Q: What does TASK give for a Ge vacancy near the interface of Al2O3 on Ge(001) (3.3 Å into the Ge from interface 1, the upper (001) face of Ge against Al2O3, at a site bonded to 4 Ge) (remark: one site in one model; includes a wider rearrangement of the stack; the defect moves or rebonds away from this site; its rebonding leaves an atom further out short of a bond; not converged with the cell's size; a charge may be bound only by the small cell; the same calculation in HSE06 missed its lab check)?
A: The (0/-1) charge transition level above the Ge VBM is 0.38 eV.

Q: What does HSE06 give for the N-decorated O vacancy close to the interface of GeO2 on Ge(001) (0.4 Å into the amorphous GeO2 from interface 1) (remark: one site in one model; a metastable level; this method missed its lab check)?
A: The (+1/0) charge transition level above the Ge VBM is 0.14 eV.

Task: estimate the TASK result for interstitial O near the HfO2/Ge(001) interface (1.1 Å into the Ge from interface 1, the upper (001) face of Ge against HfO2, bonded to 2 Ge at charge +2, bonded to 1 Ge + 1 Hf at charge -2) (remark: one site in one model; a metastable level in HSE06; includes a wider rearrangement of the stack; its rebonding leaves an atom further out short of a bond; not converged with the cell's size; its depth differs with its charge; the same calculation in HSE06 missed its lab check).
Answer: (-1/-2) charge transition level above the Ge VBM 0.41 eV